formula; system; method; remark; result
Si(100)-(2×1), with one H on each dimer atom; band of the symmetric C-H stretch of CH3 bonded to O (2 modes per cell) at the reacting site after the step Si-H* + Si(nPr)(OMe)3 → Si-Si(nPr)(OMe)2* + MeOH, 1.2 nm² cell; r2SCAN+rVV10; the product may have lower forms; "harmonic wavenumber of the lowest mode in the band 2962 1/cm; upper end of the band's harmonic frequency range 2983 1/cm; ω_harm for an E-field along the surface normal 2976 1/cm; harmonic IR band position for light polarized parallel to the surface 2966 1/cm"
amorphous SiO2 with 4.1 OH per nm²; band of the symmetric C-H stretch of CH3 bonded to N (3 modes per cell) at the reacting site after the step O-H* + Hf(NEtMe)4 → O-Hf(NEtMe)3* + HNEtMe, 1.5 nm² cell; r2SCAN+rVV10; "such values missed their lab check in r2SCAN+rVV10; one small patch, and a learned potential made the glass; the product may have lower forms"; "harmonic wavenumber of the lowest mode in the band 2949 1/cm; upper end of the band's harmonic frequency range 2959 1/cm"
AlN(10-10) with NH₂ and H coadsorbed one per site on all first-layer Al and N atoms respectively; band of the rock of NH2 bonded to Al (2 modes per cell) at the reacting site before the step N-H* + SiMe3(NMe2) → N-SiMe3* + HNMe2, 0.9 nm² surface cell; r2SCAN+rVV10; less sure, as it couples to atoms that were held; "harmonic wavenumber of the lowest mode in the band 729 1/cm; upper end of the band's harmonic frequency range 753 1/cm"
GaN(0001) surface with 75% of the surface Ga sites terminated by NH₂ and 25% by NH₃; "band of the wag of NH2 bonded to Ga (mixed with the rock of NH2 bonded to Ga; the highest in wavenumber of 3 such; 6 modes per cell), 1.0 nm² surface cell"; r2SCAN+rVV10; the slab has an unscreened polarization field; "harmonic wavenumber of the lowest mode in the band 759 1/cm; upper end of the band's harmonic frequency range 821 1/cm; ω_harm for an E-field along the surface normal 817 1/cm; harmonic IR band position for light polarized parallel to the surface 763 1/cm"
hydroxylated α-Al2O3(0001), with 15.3 bridging OH per nm²; "band of the bend of OH bonded to two Al (the 2nd highest in wavenumber of 3 such; 2 modes per cell) at the reacting site after the step O-H* + SiMe3(NMe2) → O-SiMe3* + HNMe2, 1.4 nm² cell"; r2SCAN+rVV10; "such values missed their lab check in r2SCAN+rVV10; the product may have lower forms; less sure, as it couples to atoms that were held"; "harmonic wavenumber of the lowest mode in the band 806 1/cm; upper end of the band's harmonic frequency range 835 1/cm"
H-covered Ge(001)-2×1, with its top layer of Si; "band of the Si-H stretch of SiH2 bonded to two Ge (4 modes per cell) at the reacting site before the step H* + H* → H2(g) (with both atoms from the first of two neighbouring top atoms that aren't dimerised (SiH-H and SiH-H); each site atom also has an outer H), 2.6 nm² surface cell"; r2SCAN+rVV10; -; "harmonic wavenumber of the lowest mode in the band 2155 1/cm; upper end of the band's harmonic frequency range 2202 1/cm; ω_harm for an E-field along the surface normal 2185 1/cm; harmonic IR band position for light polarized parallel to the surface 2167 1/cm"
β-Si₃N₄(0001) with NH₂ and NH coverages of 6.0 and 6.0 nm⁻²; "band of the antisymmetric N-C stretch of CH3 bonded to N (mixed with the skeletal bend at Si bonded to C and three N; 2 modes per cell) at the reacting site after the step N-H* + SiMe2(NMe2)2 → N-SiMe(NMe2)2* + CH4, 1.5 nm² surface cell"; r2SCAN+rVV10; "such values missed their lab check in r2SCAN+rVV10; the product may have lower forms"; "harmonic wavenumber of the lowest mode in the band 1189 1/cm; upper end of the band's harmonic frequency range 1204 1/cm; ω_harm for an E-field along the surface normal 1195 1/cm; harmonic IR band position for light polarized parallel to the surface 1190 1/cm"
HfO₂(-111) (monoclinic, hydroxylated, terminal OH 2.3/nm², bridging OH 2.3/nm²); "band of the skeletal bend at C bonded to Mo and O (mixed with the skeletal bend at Mo bonded to five C and O; skeletal bend at O bonded to C and Hf; the 3rd highest in wavenumber of 3 such; 4 modes per cell) at the reacting site after the step Mo(CO)6 → Mo(CO)5* + CO, 1.3 nm² surface cell"; r2SCAN+rVV10; "such values missed their lab check in r2SCAN+rVV10; the product may have lower forms"; "harmonic wavenumber of the lowest mode in the band 334 1/cm; upper end of the band's harmonic frequency range 393 1/cm"
bare Ru(0001); "band of the antisymmetric deformation of CH3 bonded to N (the lower in wavenumber of 2 such; 2 modes per cell) at the reacting site before the step NMe2* + H* → HNMe2 (earlier: HNMe2 dissociates at a bond to H), 1.0 nm² cell"; r2SCAN+rVV10; such values missed their lab check in r2SCAN+rVV10; "harmonic wavenumber of the lowest mode in the band 1361 1/cm; upper end of the band's harmonic frequency range 1382 1/cm"
ZnO(0001) (wurtzite, hydroxylated, bridging OH 5.6/nm²); "band of the rock of CH3 bonded to Si (the highest in wavenumber of 3 such; 3 modes per cell) at the reacting site after the step O-H* + SiMe3(NMe2) → O-SiMe3* + HNMe2, 1.1 nm² surface cell"; r2SCAN+rVV10; "such values missed their lab check in r2SCAN+rVV10; the slab has an unscreened polarization field; the product may have lower forms"; "harmonic wavenumber of the lowest mode in the band 819 1/cm; upper end of the band's harmonic frequency range 840 1/cm"
hydroxylated (010) β-Ga₂O₃ (OH coverage: 5.8 nm⁻² terminal, 5.8 nm⁻² bridging); "band of the bend of OH bonded to two Ga (the 2nd highest in wavenumber of 6 such; 4 modes per cell), 1.4 nm² surface cell"; r2SCAN+rVV10; "such values missed their lab check in r2SCAN+rVV10; noisy force constants"; "harmonic wavenumber of the lowest mode in the band 1160 1/cm; upper end of the band's harmonic frequency range 1187 1/cm; ω_harm for an E-field along the surface normal 1182 1/cm; harmonic IR band position for light polarized parallel to the surface 1165 1/cm"
H-terminated 4H-SiC(0001) (one H per surface Si atom); band of the bend of SiH bonded to three C (8 modes per cell) at the reacting site after the step Si-H* + HfCl4 → Si-HfCl3* + HCl, 1.0 nm² surface cell; r2SCAN+rVV10; "the product may have lower forms; less sure, as it couples to atoms that were held"; "harmonic wavenumber of the lowest mode in the band 764 1/cm; upper end of the band's harmonic frequency range 822 1/cm; ω_harm for an E-field along the surface normal 802 1/cm; harmonic IR band position for light polarized parallel to the surface 787 1/cm"